DFT results

## decomposition of adsorbed Ta(NH3)F4 to adsorbed Ta(NH2)F4 and adsorbed H on the nitrogen-terminated (10-11) face of ε-TaN
rev-vdW-DF2 results
stretched N-H bond length in the TS geometry (bond breaking): 1.30 Å
abs(ν_imag) at the TS, rigid slab: 1307 cm-1
q_ads(TS), net Bader charge: -0.45 e
zero-point energy correction to the forward activation energy: -0.15 eV

## reactant complex of the gas-phase reaction Zr(N(CH3)2)4 + SiH3OH → Zr(N(CH3)2)3(OSiH3) + HN(CH3)2, singlet; second reactant: a molecular model of a lone silanol, in its smallest model; surface modeled: silica
r²SCAN-D4//ωB97X-D3(BJ) results
remark: not checked against measurements
relative enthalpy at 298 K (vs. separated reactants): -63.6 kJ mol⁻¹

## alpha-quartz silica, vacant O site neighboring C replacing Si, charge -1, spin 1/2, about C1 symmetry, nucleus: O with 1 C at 1.35 Å and 1 Si at 1.69 Å, 1.35 Å from the atom with the most spin
HSE06 results
oxygen-17 hyperfine interaction tensor eigenvalue closest to zero: -9.41 MHz
¹⁷O HFC principal value Aii (second largest in magnitude): -11.7 MHz
oxygen-17 hyperfine interaction tensor eigenvalue farthest from zero: -65.9 MHz
core-polarization contribution to the ¹⁷O isotropic hyperfine coupling constant: 12.4 MHz

## NiScP (space group Pnma), r²SCAN geometry, b < a < c setting
LAK results
remark: its Fermi surface is small, so slight doping could change this greatly
average carrier speed at the Fermi level: 3.22 ×10⁵ m/s

## iridium (Ir) (space group Fm-3m), freestanding [110]-oriented nanowire, 0.63 nm in diameter,, 6 atoms per unit cell
r2SCAN results
remark: the relaxation wasn't fully converged; magnetic here, unlike the bulk, perhaps spuriously; functionals differ widely on its moments
largest local magnetic moment on any atom: 0.65 μ_B
lowest site magnetic moment (largest moment taken as positive): 0.20 μ_B
sum of local magnetic moments per 6-atom cell: 2.52 μ_B

## gaseous PtH(SiH3)(CH3)2(CO)
ωB97X-D3(BJ) results
net dipole moment: 1.13 D

## the aqueous cleavage of the Ge-Ge bond of Ge(SiH3)2(OH)-GeH3 (a cluster model of SiGe) by HF, 3 further explicit waters, etchant at 1 mol/L, direct path with no adduct
LC-ωPBE-D3(BJ)/SMD//B3LYP-D4 results
remark: this method missed its lab check; ωB97M-V's barriers for Ge and SiGe are far above those from measured etch rates
Gibbs energy of activation at 25 °C taken as the largest increase from the reactants or any preceding minimum: 154.0 kJ mol⁻¹
decadic logarithm of the Eyring–Polanyi rate per bond in s⁻¹ at 25 °C with etchant at 1 mol dm⁻³: -14.2

## acetic acid vapor adsorbed on unpassivated Cu(100), coverage 0.99 × 10¹⁴ cm⁻², molecular state
vdW-DF2 results
remark: the same calculation in r2SCAN+rVV10 missed its lab check
binding energy to the surface (negative if bound): -0.41 eV

## C2H6(a) → 2 CH3(a) over the Al/Ir-terminated IrAl(110) facet
RPBE//rev-vdW-DF2 results
remark: not checked against measurements
surface reaction energy ΔE, each adsorbate in its own cell: 0.64 eV

## an interstitial O2 molecule in amorphous InGaZnO4 (cooled at 3 K/ps), at a site beside a void where it rests at charge 0 as a triplet O2 molecule, with O bonded to Zn at 2.25 Å, and O bonded to In at 2.52 Å
HSE06 results
remark: a learned potential made the glass; not checked against measurements, and a related check on crystals missed; one site in one model
correlation energy U: 0.53 eV

## Al2Ru (space group I4/mmm), r2SCAN lattice parameters and atomic positions
r2SCAN results
remark: its Fermi surface is small, so slight doping could change this greatly; it has a gap, or nearly one, in some functional, so may be no metal
resistivity–mean free path product for transport along a, constant-λ approximation: 452 ×10⁻¹⁶ Ω m²
product of bulk resistivity and electron mean free path for current along c, with constant mean free path: 322 ×10⁻¹⁶ Ω m²
constant-mean-free-path ρλ (harmonic mean over the three principal axes): 398 ×10⁻¹⁶ Ω m²

## [MoF(OH)3(H2O)2] in water, distorted octahedral, triplet
B3LYP-D4/C-PCM with no outer waters results
bond distance between Mo and F: 1.982 Å
minimum molybdenum–oxygen bond length to an OH ligand: 1.920 Å
d_max(Mo–OH): 1.959 Å
length of the shortest Mo–OH₂ bond: 2.201 Å
greatest molybdenum–oxygen bond length to an aqua ligand: 2.319 Å

## bare ruthenium(0001), bis(2,4-dimethylpentadienyl)ruthenium adsorbed on a full inhibitor layer of aniline (bound by aniline → C6H6N* + ½ H2; 1.9 per nm²), less one molecule per cell,, lateral cell area: 1.57 nm²
transition-state theory on optB88-vdW//r²SCAN+rVV10 results
remark: not checked against measurements; with estimated vibrations
Arrhenius activation energy Ea,des for desorption of the intact molecule, T = 250 °C: 2.09 eV
log10(k_des/s⁻¹) for molecular desorption at 150 °C: -5.3
log10(k_des/s⁻¹) for molecular desorption at 250 °C: -0.5
log10(k_des/s⁻¹) for molecular desorption at 350 °C: 2.7

## electron-induced heterolytic cleavage MoO2ClBr → MoOClBr⁺ + O⁻ in the gas phase
CCSD(T)//ωB97X-D3(BJ) results
remark: not checked against measurements; some of this molecule's thresholds have a large triples correction
thermodynamic energy threshold E_thr at 0 K: 13.83 eV

## wurtzite AlN with a nitrogen vacancy at a 180° domain wall on the (10-10) plane, zigzag IDB*, +2% biaxial strain perpendicular to c, q = +1, 93 Å² of wall per defect
LDA on r²SCAN+rVV10 geometries results
remark: not checked against measurements; uncorrected for its images' field, which can attract the wall
binding energy between defect and domain wall, Eb > 0 for attraction: 0.175 eV
absolute difference in defect energy between the two domains: 0.000 eV

## diamond (carbon), O at a substitutional site, charge state +2, free-carrier scattering neglected, defect concentration 1 × 10²⁰ cm⁻³
HSE06 (partly with r²SCAN force constants) + T-matrix and Boltzmann transport results
remark: the same calculation in r2SCAN missed its lab check on dopants that give free carriers; from a small supercell, whose images affect the defect strongly
average inverse relaxation time for phonon-defect scattering at 4 THz: 0.93 ns⁻¹
average inverse relaxation time for phonon-defect scattering at 6 THz: 7.8 ns⁻¹
average inverse relaxation time for phonon-defect scattering at 8 THz: 81 ns⁻¹
average inverse relaxation time for phonon-defect scattering at 12 THz: 100 ns⁻¹
average inverse relaxation time for phonon-defect scattering at 16 THz: 62 ns⁻¹
average inverse relaxation time for phonon-defect scattering at 24 THz: 76 ns⁻¹

## Al(CH3)3 adsorbed on W(110)
r²SCAN+rVV10//rev-vdW-DF2 results
remark: the same calculation in rev-vdW-DF2 missed its lab check; some starts fell apart, so it may be short-lived
ΔE_ads (negative for stable adsorption): -2.29 eV
E_form (ref. Al(s), CH4(g), H2(g)): -0.11 eV

## gaseous Ga(OH2)⁻, triplet, in loosely held pieces, anion of: aquagallium
PBE0-D3(BJ)//ωB97X-D3(BJ) results
remark: the singlet is spin-contaminated, so the true gap is probably about twice this
singlet–triplet splitting ΔEST (singlet minus triplet, no ZPE): 0.16 eV

## freestanding ZrO2 membrane with (100) faces and 6 cation layers, derived from the antipolar orthorhombic Pbca polymorph, +1.5% biaxially strained bare slab, indexed to a 10.1 × 5.3 × 5.1 Å cell
r²SCAN+rVV10 results
remark: not checked against measurements
effective co-ordination number of cation layer 1, counting inwards from each face and averaging the two: 5.3
effective co-ordination number of cation layer 2, counting inwards from each face and averaging the two: 6.8
effective co-ordination number of cation layer 3, counting inwards from each face and averaging the two: 6.8

## asymmetric 48.2° grain boundary (5 -7 1)/(-1 -1 1) (Σ15) in fluorite PtAl2
r²SCAN + Landauer transport results
remark: this method missed its lab check on pure metals' clean boundaries; a form of nearly equal energy has another resistance
specific resistance: 1.02 fΩ m²
1 − T̄ for electrons incident from the (5 -7 1) grain (T̄ = mean transmission probability): 47.7 %
1 − T̄ for electrons incident from the (-1 -1 1) grain (T̄ = mean transmission probability): 48.8 %
G/A (Landauer): 0.4739 ×10¹⁵ S/m²

## hydroxylated wurtzite ZnO(0001), with 5.6 bridging OH per nm², reaction O-H* + Sn(OMe)4 → O-Sn(OMe)3* + MeOH (first ligand exchange), 1.08 nm² cell
rev-vdW-DF2//r²SCAN+rVV10 results
remark: r2SCAN+rVV10 missed its lab check on barriers; other bonds change too; the polar slab has an unscreened field
Ea (relative to the adsorbed state): 0.63 eV
overall activation energy, largest rise from any state to a later one, with desorption included: 1.16 eV

## rhodium silicide (RhSi) (space group Pnma), (111)-oriented surface, outer planes as cut: Rh/Si/Rh/Si at depths of 0.0/0.8/1.0/1.1 Å, axes: 5.6 × 3.1 × 6.4 Å
RPBE//rev-vdW-DF2 results
remark: not checked against measurements
work function: 4.4 eV

## rutile titanium dioxide, Fe replacing Ti, charge 0, spin 2, about D2h symmetry, nucleus: O with 1 Fe at 1.87 Å and 2 Ti at 1.94 to 2.07 Å, 1.87 Å from the atom with the most spin, mean of 4 alike
HSE06 results
p contribution to the site's PAW-sphere spin magnetisation: 0.022 electrons

## ruthenium aluminide (RuAl) (space group Pm-3m), Pd replacing Ru
r2SCAN results
remark: not checked against measurements
formation energy relative to the most stable Pd site in the extreme Ru-rich limit, where a native defect has zero formation energy: 0.00 eV
formation energy relative to the most stable Pd site in the extreme Al-rich limit, where a native defect has zero formation energy: 0.00 eV
E_f − E_f,min for Pd sites at mid-range chemical potentials: 0.00 eV